DFT results

DFT (r2SCAN) gives Na2RuF6 (P42/mnm) a mean spins with what they induce (Ru) of 2 μB. DFT (r2SCAN) predicts that Ti₂VGa₃ (Immm) has a mean spins with what they induce (V) of 0.67 μB. DFT (r2SCAN) gives Cs₂CuPdCl₆ (I4/mmm) a mean spins with what they induce (Pd) of 0.45 μB. DFT (r2SCAN) gives Y₂Co₃Si (R-3m) a mean spins with what they induce (Co) of 0.91 μB. r2SCAN+U gives β-Cu₂V₂O₇ a mean spins with what they induce (Cu) of 1 μB. DFT (r2SCAN) gives Zr₃Mn₂Pt (P4/mmm) (remark: With all its spins parallel, the crystal lies 5.0 meV per spin above this order in r2SCAN, which is far more than in the model. So its spins don't follow the model, and none of these values can be relied on) a mean spins with what they induce (Mn) of 2.29 μB. DFT (r2SCAN) predicts that Gd₃WO₆(BO₃) (P6₃) has a mean spins with what they induce (Gd) of 7 μB. DFT (r2SCAN) predicts that TaMnFe₂C (P4/mmm) has a mean spins with what they induce (Mn) of 0.75 μB and a mean spins with what they induce (Fe) of 1.39 μB. DFT (r2SCAN) gives YV₂Ga₄ (I4/mmm) a mean spins with what they induce (V) of 1.64 μB. DFT (r2SCAN) predicts that FeB₂ (P6₃/mmc) has a mean spins with what they induce (Fe) of 0.77 μB. r2SCAN+U gives RhTiF₆ (P-1) a mean spins with what they induce (Rh) of 1 μB. DFT (r2SCAN) predicts that VMnAl₂ (F-43m) (remark: may be wrong, to judge by measurements) has a mean spins with what they induce (V) of 2.3 μB and a mean spins with what they induce (Mn) of 2.55 μB. DFT (r2SCAN) gives SrLa₂RhO₆ (P2₁/c) a mean spins with what they induce (Rh) of 1 μB. DFT (r2SCAN) gives Ba₂RhO₄ (I4₁/acd) a mean spins with what they induce (Rh) of 0.98 μB. DFT (r2SCAN) predicts that K₄IrO₅ (I4) has a mean spins with what they induce (Ir) of 3 μB. r2SCAN+U gives CaFe₂O₂(AsO₄)₂ (C2/m) a mean spins with what they induce (Fe) of 4 μB.